Computed values

crystal; system; functional; remark; XPS chemical shift of In 3d5/2 from the substrate component [eV]
bare non-crystalline InGaZnO4; "surface In atom (bonded to 4 O, and to Cl of the adsorbate; 1.2 Å below the adsorbate-free surface's top heavy atom) beside intact adsorbed ZrCl4, at a coverage of 0.86/nm²"; HSE06 ΔSCF on r2SCAN+rVV10 geometries; "its lab check passed, but had no case like this; one small patch, and a learned potential made the glass"; 0.26